{"formula": "gallium phosphide", "sg": "F4̄3m, #216", "case": "phosphorus recoil atom, [-0.08 -1 -0.75] knock-on in a 144-atom cell at 0 K, 4-fold coordinated by Ga, launched 33° from the vector to a bonded neighbour, initial line of flight passing 0.6 Å from the P atom 3.8 Å ahead", "xc": "r2SCAN molecular dynamics", "greatest distance of the primary recoil atom from its original site for an initial kinetic energy of 6.91 eV [Å]": 1.51, "greatest distance of the primary recoil atom from its original site for an initial kinetic energy of 9.95 eV [Å]": 2.09, "greatest distance of the primary recoil atom from its original site for an initial kinetic energy of 11.9 eV [Å]": 2.40, "greatest distance of the primary recoil atom from its original site for an initial kinetic energy of 14.3 eV [Å]": 2.73, "greatest distance of the primary recoil atom from its original site for an initial kinetic energy of 17.2 eV [Å]": 3.75, "greatest distance of the primary recoil atom from its original site for an initial kinetic energy of 18.8 eV [Å]": 5.60}
{"formula": "Sb2Te3", "case": "recoiling Te atom, tetradymite structure, bonded to 6 Sb, 140-atom cell at 0 K, at r2SCAN+rVV10's lattice, kicked about 3° off [11-20], 45° from pointing at a bonded neighbour, on a line that passes 0.2 Å from the Te atom 4.3 Å ahead", "xc": "r2SCAN molecular dynamics", "greatest distance of the primary recoil atom from its original site for an initial kinetic energy of 22.6 eV [Å]": 4.54, "greatest distance of the primary recoil atom from its original site for an initial kinetic energy of 24.8 eV [Å]": 4.85}
{"formula": "boron nitride", "sg": "F4̄3m, #216", "case": "nitrogen recoil atom, primary knock-on atom with 4 bonds to boron, 0 K simulation cell of 184 atoms, launched roughly 3° off [1̄1̄1̄] and 3° from head-on toward a bonded neighbor, launch line passing 0.1 Å from the boron atom 1.6 Å ahead", "xc": "r2SCAN molecular dynamics", "greatest distance of the primary recoil atom from its original site for an initial kinetic energy of 11.9 eV [Å]": 0.59, "greatest distance of the primary recoil atom from its original site for an initial kinetic energy of 17.2 eV [Å]": 0.67, "greatest distance of the primary recoil atom from its original site for an initial kinetic energy of 20.6 eV [Å]": 0.71, "greatest distance of the primary recoil atom from its original site for an initial kinetic energy of 24.8 eV [Å]": 0.76, "greatest distance of the primary recoil atom from its original site for an initial kinetic energy of 27.1 eV [Å]": 0.78, "greatest distance of the primary recoil atom from its original site for an initial kinetic energy of 29.7 eV [Å]": 0.80}